Computed values

| Compound | Symmetry | Method | Result |
|---|---|---|---|
| NbW3O8 (niobium tungsten oxide) | Cmmm, No. 65 | PBEsol | ρ 9.519 g/cm³; average nearest-neighbor distance 1.990 Å; unit-cell parameter a 6.989 Å; unit-cell edge length b 6.998 Å; unit cell dimension c 5.510 Å; mean W-site bond distance (CN = 6) 2.011 Å |
| W3TeO12 | Pmmm | PBE | ρ 6.454 g/cm³; average nearest-neighbor distance 1.912 Å; unit-cell parameter a 3.829 Å; unit-cell edge length b 5.411 Å; unit cell dimension c 10.82 Å; mean Te-site bond distance (CN = 6) 1.913 Å |